Calculated properties

Task: estimate the r2SCAN + Kubo-Greenwood on PBEsol geometries result for randomly distributed substitutional Al on Os sites in OsAl (Pm-3m) (c = 6.1/100 per lattice site, or 12% relative to Os sites only, static ions, directional average) (remark: not checked against measurements; spin-orbit coupling, which is left out, would probably raise it).
Answer: residual (zero-temperature) resistivity 63.2 μΩ-cm and concentration-normalised residual resistivity of the defects 10 μΩ cm per % of sites

Q: What does CCSD(T)//ωB97X-D3(BJ) give for the gas-phase dissociative ionization e⁻ + AlMe3(NH3) → AlMe3⁺ + NH3 + 2 e⁻ (remark: not checked against measurements)?
A: The thermochemical threshold at 0 K is 9.97 eV.

Task: estimate the B2GP-PLYP-D3(BJ)//ωB97X-D3(BJ) result for the gas-phase dissociative ionization e⁻ + Sn(OH)(dmamp) → Sn(OH) + dmamp⁺ (rearranged) + 2 e⁻ (dmamp: 1-dimethylamino-2-methyl-2-propoxo) (remark: not checked against measurements).
Answer: thermochemical threshold at 0 K 8.94 eV

Task: estimate the r2SCAN ΔSCF on r2SCAN+rVV10 geometries result for a Zr atom (bonded to 4 I) of gaseous zirconium tetraiodide (ZrI4) (free gas-phase molecule) (remark: its lab check passed, but lacked some of these elements; less sure for a transition metal in a compound).
Answer: EB(Zr 3d5/2) − EB(Zr 3d5/2 of Zr bonded to 4 Cl in gas-phase ZrCl4) -1.28 eV, Zr 3d5/2 binding-energy shift excluding final-state relaxation, relative to Zr coordinated to 4 Cl in gaseous ZrCl4 -0.29 eV and final-state component ΔE_final of the Zr 3d5/2 shift from Zr bonded to 4 Cl in ZrCl4 gas -0.99 eV

Task: estimate the scalar-relativistic r2SCAN result for an isolated system of one neutral fluorine atom and one neutral antimony atom (lowest electronic state found, head-on collision, vs. center-of-mass energy) (remark: not checked against measurements).
Answer: apsis of the collision at 1 eV 1.480 Å, apsis of the collision at 3 eV 1.432 Å, apsis of the collision at 10 eV 1.321 Å, apsis of the collision at 30 eV 1.163 Å, apsis of the collision at 100 eV 0.942 Å and apsis of the collision at 300 eV 0.704 Å

Q: What does r2SCAN + SOC give for ZrNiAl-type YPdAl (geometry optimized at the r²SCAN level)?
A: The ρ₀λ product along a (constant mean free path approximation) is 19.6 ×10⁻¹⁶ Ω m², the ρλ along the c axis at constant λ is 8.11 ×10⁻¹⁶ Ω m² and the resistivity-mean free path product ρλ in the constant-λ approximation (from the orientationally averaged conductivity) is 13.3 ×10⁻¹⁶ Ω m².

Q: What does HSE06 give for the Mo_{i} defect in YAG (yttrium aluminum garnet) (remark: a lower state may be missing; less sure for a partly filled d or f shell; an unsure finite-size correction; the carriers may be the host's own; a charge may not be stable; the host's gap may be too narrow; this method missed its lab check)?
A: The (6+/5+) CTL above the VBM is 0.39 eV and the (6+/5+) CTL below the CBM is 5.90 eV.

Q: What does r2SCAN+rVV10//rev-vdW-DF2 give for the reaction Ti(NH)F* → TiF* + NH* on N/Ti-terminated TiN(100) (remark: the same calculation in rev-vdW-DF2 missed its lab check)?
A: The Ea from the adsorbed reactant is 2.92 eV.

Q: What does rev-vdW-DF2//r2SCAN+rVV10 give for the reaction O-H* + Al(iBu)3 → O-Al(iBu)2* + isobutane (Al(iBu)3 = triisobutylaluminium) on amorphous SiO2 with 4.1 OH/nm² (1.45 nm² supercell) (remark: r2SCAN+rVV10 missed its lab check on barriers; one patch of a glass that a learned potential made; the adsorbed and transition states count from slightly different forms of the surface; the reference surface relaxed to a lower form; the slab has a lower form)?
A: The energy barrier with respect to the adsorbed state is 0.38 eV.

Q: What does LC-ωPBE-D3(BJ)/SMD//B3LYP-D4 give for aqueous-phase scission of the gallium–antimony bond in GaCl2(H2O)-SbH2 (a molecular model for GaSb) by HBr (route starting with metal binding of the new group, in 1 M pre-associated etchant with 3 extra explicit solvent waters) (remark: this method missed its lab check; the change with temperature is unreliable; the metal has fewer neighbors than in many solids, so may react far more easily than its film; the metal may hold too few waters; ωB97M-V's barriers on metals are below measured ones)?
A: The base-10 logarithm of the per-bond Eyring rate in s⁻¹ at 80 °C and a pre-associated etchant concentration of 1 mol L⁻¹ is 3.9.

Q: What does HSE06 on r2SCAN geometries give for an O atom (bonded to 1 In, 1 Ga and 2 Zn; 3.16 Å from the defect) at an O vacancy holding one H (charge +1; as H on metal; the missing O was bonded to 1 In, 1 Ga and 2 Zn; nearest metals Zn at 1.9 Å, Zn at 1.9 Å, In at 2.3 Å, Ga at 2.9 Å and Ga at 3.6 Å) in a-In–Ga–Zn–O with cation ratio In:Ga:Zn = 1:1:2 (remark: such values missed their lab check; a learned potential made the glass)?
A: The oxygen-17 quadrupolar coupling C_Q is 4.12 MHz.

Task: estimate the harmonic transition-state theory on rev-vdW-DF2 result for splitting of chemisorbed or physisorbed CH2NH2 into CH2* + NH2* on aluminum-terminated θ-CuAl2(001) (remark: this method missed its lab check on barriers).
Answer: log10 of the forward rate constant in s⁻¹ at 200 °C 1.5, log10 of the forward rate constant in s⁻¹ at 300 °C 3.7, log10 of the forward rate constant in s⁻¹ at 400 °C 5.2 and log10 kb (s⁻¹ per site, unit coverages) at 300 °C -8.5

Task: estimate the harmonic transition-state theory on RPBE//rev-vdW-DF2 result for the reaction Ta((CH3)3CN)(NH2)* → Ta((CH3)3CN)* + NH2* on N-terminated ε-TaN(10-11).
Answer: log10 of the forward rate constant in s⁻¹ at 200 °C 2.8, log10 of the forward rate constant in s⁻¹ at 300 °C 4.6, log10 of the forward rate constant in s⁻¹ at 400 °C 5.9 and log10 kb (s⁻¹ per site, unit coverages) at 300 °C 8.9

Task: estimate the CCSD(T)//PBE0-D3(BJ) result for the gas-phase reaction ZrCp2Cl2 → ZrCpCl2 + Cp (remark: not checked against measurements).
Answer: bond strength as the dissociation enthalpy at T = 298 K 377.8 kJ mol⁻¹

Q: What does r2SCAN with semicore states give for a Ga atom (bonded to 4 O at 1.80 to 1.90 Å) in InGaZnO4 in a low-density amorphous state at 5.53 g/cm³ (defect-free, melt-quenched sample 4) (remark: such values missed their lab check; a learned potential made the glass)?
A: The ⁷¹Ga quadrupolar coupling constant C_Q is -16.5 MHz.

Q: What does r2SCAN give for self-diffusion in the ruthenium crystal lattice (remark: this method missed its lab check)?
A: The migration barrier of the Ru vacancy is 2.38 eV and the migration barrier of the Ru self-interstitial is 0.17 eV.

Q: What does r2SCAN on r2SCAN+rVV10 geometries give for the adsorbed product of the step Hf(NMe2)4 → Hf(NMe2)3* + NMe2* on adsorbate-free Mo (110) facet (0.89 nm⁻² coverage) (remark: the product may have lower forms)?
A: The work function Φ of the adsorbate/substrate system is 2.98 eV.

Task: estimate the scalar-relativistic LDA result for an isolated pair of neutral Br and Te atoms (lowest electronic state found, head-on collision, by centre-of-mass energy) (remark: not checked against measurements).
Answer: apsis of the collision at 1 eV 1.914 Å, apsis of the collision at 3 eV 1.845 Å, apsis of the collision at 10 eV 1.689 Å, apsis of the collision at 30 eV 1.475 Å, apsis of the collision at 100 eV 1.187 Å and apsis of the collision at 300 eV 0.926 Å

Q: What does LC-ωPBE-D3(BJ)/SMD//B3LYP-D4 give for the aqueous cleavage of the Sn-O bond of Sn(OH)3-OIn(OH)2(H2O) (a cluster model of an oxide of In, Ga, Zn or Sn, such as IGZO or ITO) by H2O2 (keeping its O-O bond) (3 added explicit waters, c(etchant) = 1 mol/L, via initial addition of the new group to the metal) (remark: this method missed its lab check; in ωB97M-V/SMD it lies below a neighboring minimum, so is no barrier from that side; includes the metal's uptake of water; the metal may hold too few waters; forms with a further bridge, which can be much lower, were left out)?
A: The Gibbs free energy change from the isolated reactants to the second transition state (hydrogen transfer) at 25 °C is -87.1 kJ mol⁻¹.

Task: estimate the r2SCAN result for vacancy-compensated Ca-doped Pca2₁ HfO2, Ca on 3.12% of cation sites and vacancies on 1.56% of O sites (ε = +2% (biaxial), (001) film, Hf31CaO63 SQS supercell, uniform P reversal, spacer and polar layers trading places) (remark: not checked against measurements).
Answer: activation barrier for ferroelectric switching 11.4 meV per formula unit, total energy change on polarization reversal with the dopant configuration frozen 9.1 meV per formula unit and Psp (half the switching charge along c) 40.1 μC/cm2

Task: estimate the rev-vdW-DF2 result for the TiCl4* + AlH2* → AlH2Cl* + TiCl3* step on the (110) surface of Al3Ti with Al termination.
Answer: Ti-Cl bond length in the transition state (breaking bond) 3.79 Å, transition-state Cl–Al distance for the bond being formed 2.26 Å, modulus of the imaginary harmonic frequency of the transition structure on a rigid slab 36 cm⁻¹, total net Bader charge of the adsorbed species in the TS geometry -2.01 e and ZPE correction to Ea,fwd -0.01 eV

Task: estimate the B2GP-PLYP-D3(BJ)//ωB97X-D3(BJ) result for e + C5F10O → F + (CF3)2CFC(O)CF2+ + 2e (dissociative ionization, gas phase) (parent molecule: perfluoro(3-methyl-2-butanone)) (remark: this method's mean absolute error is over its lab check's limit).
Answer: thermochemical threshold at 0 K 14.03 eV

Task: estimate the CCSD(T)//ωB97X-D3(BJ) result for gaseous GaMe2(NSi2H6) (name: (disilylamido)dimethylgallium).
Answer: vertical IP 9.47 eV

Q: What does rev-vdW-DF2//r2SCAN+rVV10 give for the reaction Al(acac)2* + F* → Al vacancy + AlF(acac)2(g) at a top Al atom (originally bonded to 2 O and 2 F) on amorphous Al2O3 surface with an F coverage of 7.2 nm⁻² (1.11 nm² surface cell) (remark: not checked against measurements; crowded by its periodic images; one patch of a glass that a learned potential made; the surface is metastable, as it has a lower form)?
A: The desorption energy of the etching product is 2.31 eV.